DFT results

[PBEsol] C2GeInSc4 (space group P-6m2, no. 187), Ge_C⁰, 32-atom cell, μ_i = μ_i(pure element): defect formation energy = 2.12 eV